Calculated properties

Within r2SCAN+rVV10 with HSE06 band edges, an Er(0001)/InP(110) stack (remark: this method failed a lab check: a barrier's change between two metals on one substrate; 4f levels left out) is found to have a Schottky barrier to the conduction band of 0.18 eV and a Schottky barrier to the valence band of 1.20 eV.